Calculated properties

1. ZnTe (space group P6422), Mo substituting for Zn, 1 in 12: PBEsol+U net spin magnetization integrated over the cell 2.001 μB, largest atomic spin magnetic moment 1.694 μB
2. Ca$_{2}$BiTaO$_{6}$ (space group R-3, rhombohedral), Sn$_{Bi}$, substituted fraction x = 1/4: r²SCAN+rVV10 (remark: doubtful) net spin magnetization integrated over the cell 0.407 μB, largest atomic spin magnetic moment 0.099 μB
3. Ga$_{2}$AlSb$_{3}$ (space group Pmm2, orthorhombic), Ga$_{Sb}^{0}$ (site 1 of 4), 24-atom simulation cell: PBE0 (remark: doubtful) net spin magnetization integrated over the cell 0.500 μB, largest atomic spin magnetic moment 0.070 μB
4. Sr$_{2}$ZrMnO$_{6}$ (space group Fm-3m, cubic), F$_{O}$, substituted fraction x = 1/24: r²SCAN+rVV10 (remark: not the ground state; doubtful: the cell isn't fully relaxed) net spin magnetization integrated over the cell 13 μB, largest atomic spin magnetic moment 3.380 μB
5. HfPt$_{2}$S$_{3}$Se$_{3}$ (space group P3m1, trigonal), Br$_{S}$ (site 1 of 3), substituted fraction x = 1/12: r²SCAN+rVV10 (remark: doubtful: the cell isn't fully relaxed) net spin magnetization integrated over the cell 1 μB, largest atomic spin magnetic moment 0.154 μB
6. β-NaFeO2-type ZnGeN$_{2}$, Si$_{N}$ (site 1 of 2), substituted fraction x = 1/16: DFT-PBEsol net spin magnetization integrated over the cell 1 μB, largest atomic spin magnetic moment 0.228 μB
7. In$_{3}$GaAl$_{3}$N$_{7}$ (space group R3m, rhombohedral), In$_{i}^{0}$, 42-atom simulation cell: DFT (LDA) (remark: doubtful) net spin magnetization integrated over the cell 0.000 μB, largest atomic spin magnetic moment 0.000 μB
8. Mg3MnN3 (space group P3), neutral Mn vacancy, 42-atom cell: LDA+U net spin magnetization integrated over the cell 2.931 μB, largest atomic spin magnetic moment 2.568 μB